formula, space group, theory, remark, enthalpy of formation [eV/atom]
WRu3FeSi5, No. 99, RPA@r2SCAN, -, -0.33
Sc2PAlO6, No. 146, mBEEF, doubtful: it includes the strain energy of another functional's geometry, -3.02
AuGaOS, No. 14, MS2, doubtful: it includes the strain energy of another functional's geometry, -0.78
Hf3TiO8, No. 121, r2SCAN, -, -3.65
InB3N3Sb, No. 8, PBEsol, -, -0.75
Al2B2P3As, No. 156, rSCAN, -, -0.24
SrTaSb2, No. 166, mBEEF, -, -0.31
VFeGaC, No. 164, PBEsol, -, -0.35
HfVPtS6, No. 8, r2SCAN+rVV10, -, -1.11
NbAu, P4/mmm, MACE-MPA-0 (machine-learned potential), -, -0.11
Li9NO3, No. 221, HSE06, -, -1.31
TiAg2Al, No. 123, PET-OMat-S (machine-learned potential), -, -0.04
Fe2Ir4GaAl, No. 123, r2SCAN-L, -, -0.41
V3Si4Ge2, C2, SCAN+rVV10, doubtful: it includes the strain energy of another functional's geometry, -0.36
LiBiO2, No. 11, MS2, doubtful: it includes the strain energy of another functional's geometry, -1.45
MgSc2SiSe6, R-3, r2SCAN, -, -1.26